We ran r2SCAN+D4 on tetragonal ordered Sr1.5Ca0.5Zn in No. 123 and found that its DOS within ~0.2 eV of EF is 0.822 states/eV per atom.
When orthorhombic BaNi2Si in No. 59 is calculated with mBEEF, the DOS within ~0.2 eV of EF is 0.427 states/eV per atom.
When tetragonal TiPdNiAu in No. 119 is calculated with r2SCAN meta-GGA, the DOS within ~0.2 eV of EF is 0.379 states/eV per atom, the Fermi velocity averaged over the Fermi surface is 4.667 10⁵ m/s, the polarization-averaged intraband plasma energy is 4.133 eV, the intraband plasma frequency ωp (E ∥ ab) is 3.969 eV, the free-carrier plasma energy in the c direction is 4.445 eV and the orientation-averaged ρλ product is 14.99 10⁻¹⁶ Ω m².
We ran optB88-vdW on cubic VGe in No. 198 and found that its DOS within ~0.2 eV of EF is 0.594 states/eV per atom.
When orthorhombic IrAlO4 in No. 65 is calculated with HSE06 hybrid DFT, the DOS within ~0.2 eV of EF is 0.277 states/eV per atom.
We ran r2SCAN+D3(BJ) on tetragonal CaAu2InS4 in No. 121 and found that its DOS within ~0.2 eV of EF is 0.128 states/eV per atom.
When MgScSi2 in P4/mmm is calculated with MS-B86bl, the DOS within ~0.2 eV of EF is 0.467 states/eV per atom and the Fermi velocity averaged over the Fermi surface is 6.500 10⁵ m/s.
When CsCl-type RhZr is calculated with HSE06 hybrid DFT, the DOS within ~0.2 eV of EF is 0.745 states/eV per atom and the Fermi velocity averaged over the Fermi surface is 6.564 10⁵ m/s.
When hexagonal Mo2SnC in No. 187 is calculated with r2SCAN meta-GGA, the DOS within ~0.2 eV of EF is 0.722 states/eV per atom, the Fermi velocity averaged over the Fermi surface is 4.520 10⁵ m/s, the polarization-averaged intraband plasma energy is 5.548 eV, the intraband plasma frequency ωp (E ∥ ab) is 6.115 eV, the free-carrier plasma energy in the c direction is 4.187 eV and the orientation-averaged ρλ product is 8.306 10⁻¹⁶ Ω m².
When hexagonal BaZn5 in No. 191 is calculated with DFT (PBEsol), the DOS within ~0.2 eV of EF is 0.474 states/eV per atom, the polarization-averaged intraband plasma energy is 5.400 eV, the intraband plasma frequency ωp (E ∥ ab) is 6.342 eV, the free-carrier plasma energy in the c direction is 2.657 eV, the orientation-averaged ρλ product is 13.40 10⁻¹⁶ Ω m² and the in-plane ρλ product is 10.23 10⁻¹⁶ Ω m².
When CaAg2Ge2 in I4/mmm is calculated with LAK, the DOS within ~0.2 eV of EF is 0.303 states/eV per atom.
We ran HSE06 hybrid DFT on tetragonal RuSn2 in No. 140 (+1% isotropic strain within the (110) plane) and found that its DOS within ~0.2 eV of EF is 0.464 states/eV per atom, its elastic strain energy is 3.087 meV per atom and its mean in-plane stress σ∥ (positive = tensile) is 2.570 GPa.
We ran PBEsol+SOC on TiTaN in P4/mmm and found that its DOS within ~0.2 eV of EF is 0.359 states/eV per atom and its Fermi velocity averaged over the Fermi surface is 3.554 10⁵ m/s.
We ran rVV10 on trigonal NbTiS3Te in No. 156 and found that its DOS within ~0.2 eV of EF is 0.749 states/eV per atom, its Voigt–Reuss–Hill shear modulus is 17.28 GPa, its E_Hill is 45.84 GPa, its C11 is 109.3 GPa, its C12 is 63.42 GPa and its C13 is 10.70 GPa.
When rhombohedral ordered CdS0.5Te0.5 in No. 166 is calculated with DFT-LDA, the DOS within ~0.2 eV of EF is 0.297 states/eV per atom.
When hexagonal Y3IrZn2Al3 in No. 189 is calculated with r2SCAN meta-GGA, the DOS within ~0.2 eV of EF is 0.800 states/eV per atom.
We ran MS-B86bl on ScRhNi2 in P4/mmm (on the lattice of ScRhPt2) and found that its DOS within ~0.2 eV of EF is 0.773 states/eV per atom, its Fermi velocity averaged over the Fermi surface is 3.284 10⁵ m/s, its spin polarisation near the Fermi level is -36.30 % and its largest single-site spin moment (m_max) is 0.608 μB.
We ran DFT (PBEsol) on orthorhombic Mo3In in No. 65 (fixed Nb3In cell) and found that its DOS within ~0.2 eV of EF is 0.749 states/eV per atom, its Fermi velocity averaged over the Fermi surface is 4.525 10⁵ m/s, its polarization-averaged intraband plasma energy is 5.360 eV and its orientation-averaged ρλ product is 9.184 10⁻¹⁶ Ω m².
When cubic Zr3Sn in No. 221 is calculated with DFT (PBEsol), the DOS within ~0.2 eV of EF is 1.259 states/eV per atom, the Fermi velocity averaged over the Fermi surface is 3.124 10⁵ m/s, the polarization-averaged intraband plasma energy is 4.509 eV and the orientation-averaged ρλ product is 9.280 10⁻¹⁶ Ω m².
When tetragonal VRh2Pt in No. 123 is calculated with PBEsol+SOC (remark: doubtful: the average over energy may be far from the value at the Fermi level itself, and can even change the other way), the DOS within ~0.2 eV of EF is 1.059 states/eV per atom.
When tetragonal ZrAlSe in No. 129 (fixed ZrGaSe cell) is calculated with r2SCAN meta-GGA, the DOS within ~0.2 eV of EF is 0.459 states/eV per atom.
We ran WC on tetragonal WMo8 in No. 139 and found that its DOS within ~0.2 eV of EF is 0.613 states/eV per atom.
When TiCoSi in P63mc is calculated with HSE06 hybrid DFT, the DOS within ~0.2 eV of EF is 0.508 states/eV per atom, the Voigt–Reuss–Hill shear modulus is 94.76 GPa, the E_Hill is 244.3 GPa, the C11 is 360.7 GPa, the C12 is 154.6 GPa and the C13 is 119.0 GPa.
When tetragonal TiCoAgCu in No. 99 (at a pressure of 2 GPa) is calculated with DFT-LDA, the DOS within ~0.2 eV of EF is 0.875 states/eV per atom and the Fermi velocity averaged over the Fermi surface is 2.362 10⁵ m/s.
We ran MS2 on D019 MoIr3 (+2.4% isotropic strain within the (11-20) plane) and found that its DOS within ~0.2 eV of EF is 0.625 states/eV per atom.
We ran HSE06 hybrid DFT on tetragonal BaRuP in No. 129 and found that its DOS within ~0.2 eV of EF is 0.452 states/eV per atom, its Voigt–Reuss–Hill shear modulus is 21.68 GPa, its E_Hill is 55.22 GPa, its C11 is 148.0 GPa, its C12 is 36.61 GPa and its C13 is 10.90 GPa.
We ran MVS on rhombohedral Mg2BiS in No. 166 and found that its DOS within ~0.2 eV of EF is 0.209 states/eV per atom and its Fermi velocity averaged over the Fermi surface is 9.486 10⁵ m/s.
We ran HSE06 hybrid DFT on MoP in P-6m2 (+1.5% shear strain between [0001] and [11-20]) and found that its DOS within ~0.2 eV of EF is 0.288 states/eV per atom, its Fermi velocity averaged over the Fermi surface is 7.879 10⁵ m/s, its elastic strain energy is 1.895 meV per atom and its shearing stress (τ) is 2.877 GPa.
When hexagonal ScTe in No. 187 is calculated with r2SCAN meta-GGA, the DOS within ~0.2 eV of EF is 1.337 states/eV per atom, the Fermi velocity averaged over the Fermi surface is 2.584 10⁵ m/s, the Voigt–Reuss–Hill shear modulus is 44.92 GPa, the E_Hill is 110.3 GPa, the C11 is 106.1 GPa and the C12 is 37.27 GPa.
We ran r2SCAN+SOC on cubic LiAg2Al in No. 225 and found that its DOS within ~0.2 eV of EF is 0.259 states/eV per atom and its Fermi velocity averaged over the Fermi surface is 12.68 10⁵ m/s.
We ran DFT (PBEsol) on hexagonal YRh2Zn3 in No. 191 and found that its DOS within ~0.2 eV of EF is 0.582 states/eV per atom, its Voigt–Reuss–Hill shear modulus is 51.34 GPa, its E_Hill is 136.7 GPa, its C11 is 178.2 GPa, its C12 is 99.31 GPa and its C13 is 105.5 GPa.
We ran r2SCAN meta-GGA on La2Ni2Sn in Immm and found that its DOS within ~0.2 eV of EF is 0.525 states/eV per atom, its polarization-averaged intraband plasma energy is 2.821 eV and its orientation-averaged ρλ product is 25.86 10⁻¹⁶ Ω m².